Computed values

Task: estimate the MS2 result for Ge3 Si2 Sn1 in P3m1.
Answer: calculated occupied-unoccupied gap 0.000 eV

Q: What does GGA-PBE give for a neutral O vacancy (next to 1 Sc and 2 Sn) in Sc4SnO8 in C2/m (26-atom cell, from the pure elements)?
A: The energy of formation is 4.19 eV.

Q: What does GGA-PBEsol give for the (010) surface of In2Ga2AlP5 in Cm (4.0 Å film)?
A: The specific surface energy is 0.65 J/m².

Q: What does PET-OMat-S (machine-learned potential) give for the (100) surface of AgCu2Sn in Ama2 (6.7 Å film)?
A: The specific surface energy is 0.78 J/m².

Experiment gives unstrained Hf2Cu (C11b, I4/mmm) a = 3.164, c = 11.153 Å.
Task: estimate the GGA-PBEsol result for MoSi2-type Hf2Cu (at a (001) biaxial strain of -0.8%).
Answer: unit-cell edge length a 3.109 Å and c lattice constant 11.12 Å

Task: estimate the GFN1-xTB (tight binding) result for Ge1 Si10 Sn1 in Pm.
Answer: polycrystalline longitudinal sound velocity 6.927 km/s, polycrystalline transverse sound velocity 3.802 km/s and Debye characteristic temperature from elastic data 445.0 K

Q: What does GGA-PBEsol give for a neutral Co-on-Tb antisite defect in TbLaCo4 in F-43m, #216 (calculated in a cell of 24 atoms)?
A: The average nearest-neighbor outward relaxation at the defect site is -0.072 Å and the largest host-atom relaxation distance is 0.098 Å.

Q: What does GGA-PBE give for the V_O^{0} defect in α-cristobalite SiO2 (24-atom supercell, O-rich conditions) (remark: doubtful: it includes the strain energy of another functional's geometry)?
A: The energy of formation is 5.01 eV.

Q: What does PBE0+D3(BJ)-ATM give for the C_N defect (3-fold site) in aluminum indium nitride Al2InN3 in Cmc2_1 (substitution level 1/18) (remark: doubtful)?
A: The calculated largest energy gap near the Fermi level is 1.629 eV.

Q: What does r2SCAN+D3(BJ) give for Al4 As1 P1 S3 in P-6m2?
A: The DOS near EF (about ±0.4 eV) is 0.129 states/eV per atom.

Q: What does r²SCAN give for the (100) surface of niobium tungsten silicide NbWSi4 in C2/m (12.0 Å thick film)?
A: The DOS near EF (about ±0.2 eV) is 0.457 states/eV per atom.

Task: estimate the GGA-PBEsol result for the P_In^{0} defect (next to 4 As) in As3 Ga1 In3 P1 in Pmm2 (supercell size: 32 atoms, reference: pure elements).
Answer: energy of formation 1.92 eV

Task: estimate the PET-MAD-S 1.6 (machine-learned potential) result for the (110) surface of gallium aluminum arsenide GaAlAs2 in Pmn2_1 (3.6 Å thick film).
Answer: specific surface energy 1.01 J/m²

Q: What does MACE-MPA-0 (machine-learned potential) give for the tantalum niobium nitride TaNb3N4 in P-6m2?
A: The bulk modulus K is 347 GPa.

Task: estimate the GGA-PBEsol result for the palladium nickel silicide PdNiSi2 in P2_1/m.
Answer: E_form -0.59 eV per atom

Q: What does GGA-PBE give for the (001) surface of YInN2 in I41/amd (7.0 Å film)?
A: The calculated VBM–CBM gap is 0.00 eV.

Task: estimate the PBEsol+D3 result for an isolated sheet of beta-GaS (4 monolayers) (remark: doubtful).
Answer: directional harmonic mean hole mass ⟨1/mh*⟩⁻¹ 5.201 m_0

Task: estimate the GGA-PBE result for the (11-20) surface of indium scandium nitride InScN2 in P3m1 (3.5 Å thick film).
Answer: ionisation energy 4.50 eV

Q: What does MACE-MPA-0 (machine-learned potential) give for Sn substituting for Al (next to 2 As and 2 P) in Al3PAs2 in Imm2 (1 in 15)?
A: The ΔE_sub is 1.13 eV.

Q: What does LDA give for the (001) CrB-type HfNi surface (12.0 Å thick film) (remark: doubtful: it includes the strain energy of another functional's geometry)?
A: The specific surface energy is 2.37 J/m².

Q: What does vdW-DF-cx give for the (010) Be4 Mg2 N1 P3 surface in Cm (5.3 Å thick film)?
A: The electron affinity is 4.15 eV.

Task: estimate the GGA-PBE result for the (0001) surface of ilmenite-type LiTaO3 in R-3 (14.5 Å film).
Answer: specific surface energy 0.21 J/m²

Task: estimate the GGA-PBE result for the S_Br defect in cesium bromide CsBr in I4/mmm ((001)-oriented, in-plane biaxial strain of -1.5%, 1 of 16 sites doped).
Answer: total spin moment ms of the cell 1 Bohr magnetons

Task: estimate the GGA-PBEsol result for the (100) surface of Hf2Pd in I4/mmm (9.8 Å film).
Answer: specific surface energy 2.28 J/m²

Q: What does PET-OMat-S (machine-learned potential) give for the V_Zr^{0} defect in hafnium zirconium nitride HfZrN2 in P-6m2 (supercell size: 36 atoms, reference: pure elements)?
A: The energy of formation is 3.68 eV.

Q: What does PET-OMat-S (machine-learned potential) give for In3Al3P3Sb2As in Pmm2?
A: The cell volume per atom is 26.7 Å3/atom.

Q: What does PET-OMat-S (machine-learned potential) give for the (100) surface of hafnium tungsten oxide Hf3WO8 in Cmmm (10.2 Å thick film)?
A: The specific surface energy is 1.25 J/m².

Task: estimate the HSE result for the (11-20) surface of calcium gallium arsenide CaGa2As2 in R-3m (4.0 Å thick film).
Answer: electron affinity 2.72 eV

Q: What does PET-OMAD-S (machine-learned potential) give for intermetallic Ti2Zn3Rh3 in Fmmm?
A: The G_Hill is 54.90 GPa, the Hill-averaged Young's modulus is 149.0 GPa, the maximum zone-centre vibrational frequency of the computational cell is 286.9 1/cm, the Poisson's ratio (Hill) is 0.357, the polycrystalline longitudinal sound velocity is 5.232 km/s and the polycrystalline transverse sound velocity is 2.466 km/s.

Q: What does GGA-PBE give for the (001) m-ZrO2 surface (8.0 Å thick film) (remark: doubtful: a label or description may not fit the structure that was computed)?
A: The ionisation energy is 7.12 eV.

Q: What does rev-vdW-DF2 give for a sheet of Pb4SSe2Te in Cm (1 layer)?
A: The average nearest-neighbor distance ⟨dNN⟩ is 2.831 Å, the geometric thickness (center to center of the outermost atoms) is 3.178 Å, the unit-cell edge length a is 4.402 Å and the unit-cell parameter b is 8.841 Å.

Q: What does r²SCAN give for Ga substituting for Sn (site 2 of 4) in Sn5GeSi10 in P2 (1 in 10)?
A: The calculated occupied-unoccupied gap is 0.000 eV.